Calculated properties

Ag2In [No. 8], (001)-plane biaxial strain: -1.2% | MACE-MPA-0 (machine-learned potential) | strain energy 1.173 meV per atom | half-trace of the in-plane stress tensor (compression negative) -0.816 GPa
FeAlO3 [No. 155] | DFT-PBEsol (remark: not the ground state) | formation energy -2.1 eV per atom
Hf5C2N3 [No. 166], (0001)-plane biaxial strain: -1.2% | DFT-PBE | strain component in the direction normal to (0001) 0.734 %
CoCu3 [No. 12] | PET-OMat-S (machine-learned potential) | lowest zone-centre optic mode frequency (negative when imaginary) 120.3 1/cm